Calculated properties

Q: What does WC give for Li5NaS3 [Imm2]?
A: The orientationally averaged effective hole mass (harmonic average) is 0.777 mₑ.